Calculated properties

reaction Ni(CH2CHCH2)(Cp)* → Ni(cyclo[CCHCHCHCH])(CH2CHCH2)* + H* on Ni-terminated δ-Ni2Si(100) (axes b < a < c) precovered with 13.4 Si per nm², 1.05 nm² surface supercell
functional: optB88-vdW//rev-vdW-DF2
remark: the same calculation in rev-vdW-DF2 missed its lab check on clean surfaces' barriers; the surface itself rearranges; DFT didn't follow the whole path
activation barrier from the adsorbed reactant: 1.27 eV
energy of the transition state relative to the gas-phase reactant: -1.06 eV